{"compound": "substitutional defect Pb_W in an unsupported 2H-WS₂ sheet one monolayer thick", "method": "r2SCAN+rVV10", "remark": "the same atoms are lower as another defect; not checked against measurements", "E_form (neutral, vs. fcc Pb and bcc W) [eV]": 6.85}
{"compound": "amorphous Ta₂O₅ surface bearing 4.7 OH groups per nm²", "system": "reaction O-H* + HfCp(OMe)3 → O-Hf(OMe)3* + CpH (HfCp(OMe)3 = (cyclopentadienyl)trimethoxohafnium), 1.27 nm² cell, gas at 10 Pa", "method": "transition-state theory on rev-vdW-DF2//r2SCAN+rVV10", "remark": "this method missed its lab check on sticking probabilities; includes a rearrangement of the surface; one patch of a glass that a learned potential made; the slab has a lower form; with estimated vibrations", "log10 k_fwd (k_fwd in s⁻¹, adsorbed reactant) at 250 °C": 6.7}
{"compound": "the gas-phase reaction NbMe5 → NbMe4 + Me", "method": "a collision-limit estimate on PBE0-D3(BJ)", "remark": "not checked against measurements", "upper bound on log10(k∞/s⁻¹) at 200 °C": -1.6, "upper bound on log10(k∞/s⁻¹) at 300 °C": 1.9, "upper bound on log10(k∞/s⁻¹) at 400 °C": 4.4}
{"compound": "the reaction CH3NCH* → CH3NC* + H* on Mo(321)", "method": "r2SCAN+rVV10//rev-vdW-DF2", "remark": "the same calculation in rev-vdW-DF2 missed its lab check", "energy barrier for the surface reaction from the adsorbed initial state [eV]": 0.58}
{"compound": "gaseous Hf(NHSi(NH2)3)I3", "method": "ωB97X-D3(BJ)", "μ [D]": 6.85}
{"compound": "InGaZnO₄ (amorphous, low density, 5.53 g/cm³)", "system": "O atom (bonded to 1 In, 2 Ga and 1 Zn at 1.85 to 2.50 Å), defect-free, quenched sample 8", "method": "r2SCAN meta-GGA", "remark": "such values missed their lab check; a learned potential made the glass", "¹⁷O quadrupolar coupling constant C_Q [MHz]": 2.74, "asymmetry ηQ of the quadrupole coupling tensor": 0.60}
{"compound": "PdAl₂", "space_group": "No. 225", "method": "optB88-vdW//rev-vdW-DF2", "remark": "counts from a falsely ferromagnetic state of an element", "formation energy from the elements [eV atom⁻¹]": -0.67}
{"compound": "RuSi", "space_group": "No. 221", "system": "B bound to the Si vacancy, B next to 4 Ru and 1 Si", "method": "r2SCAN meta-GGA", "remark": "rough, from a coarse k-mesh", "relaxation volume [Å³]": -0.7}